Simulation summary

Compound	Space group	Theory	Formation energy [eV per atom]
Bi<sub>2</sub>Fr<sub>3</sub>Na<sub>2</sub>Rb	P3m1, trigonal	r2SCAN+rVV10	-0.5
Ba2YF7	P21/c	DFT-r2SCAN	-4.3